the Mg-Ir-Pt-Al compound Mg4IrPtAl2 [No. 187] (+1% biaxial strain in the (0001) plane) was studied in HSEsol, where its calculated band gap E_g equals 0.00 eV.

the Co-Cu-Ag compound Co6CuAg [No. 25] (at 2.5 GPa) was studied in PBEsol, where its net spin moment equals 1.25 μB/atom.

Within LAK, Li2SnGeS4 [Cm] (-1.5% biaxial strain in the (100) plane, other dimensions held) (remark: doubtful) is found to have a m_e* of 0.57 m_0.

Within MACE-MPA-0 (machine-learned potential), Cu2HgO3 (copper mercury oxide) [No. 12] is found to have a lowest zone-center optical phonon frequency (negative if imaginary) of -110.3 cm⁻¹.

SrSbO3 [C2/m] was studied in SevenNet-l3i5 (machine-learned potential), where its K_0 equals 121 GPa.

Within MS2, YbRh3B2 (ytterbium rhodium boride) [No. 191] (remark: doubtful: it includes the strain energy of another functional's geometry) is found to have an E_form of -0.69 eV per atom.

FeNi5Pd [Imm2] was studied in BLYP, where its net spin moment equals 0.89 μB/atom.

MgLa2CoO6 (magnesium lanthanum cobalt oxide) [No. 148] (+0.8% uniaxial strain along [0001]) was studied in SOGGA11, where its net spin moment equals 0.10 μB/atom.